When the FeMn (010) surface (No. 51) is calculated with r2SCAN, the E_surf is 1.89 J m-2.

We ran r2SCAN+rVV10 on the C12H7O3F (1-11) surface (No. 2) and found that its E_surf is 0.18 J m-2.

We ran r2SCAN on the (110) surface of KBaP (F-43m) and found that its E_surf is 0.40 J m-2.

When the KSCN (100) surface (No. 57) is calculated with r2SCAN, the E_surf is 0.18 J m-2.

When the (310) surface of La12Ni6Pb (Im-3) (no spin) is calculated with r2SCAN, the E_surf is 0.93 J m-2.

We ran r2SCAN+rVV10 on the InGeTe3 (0001) surface (No. 162) and found that its E_surf is 0.14 J m-2.

When the α-Li3BO3 (100) surface is calculated with r2SCAN+rVV10, the E_surf is 0.73 J m-2.

When the SnHgK2S4 (110) surface (No. 121) is calculated with r2SCAN (remark: may be polar), the E_surf is 0.84 J m-2.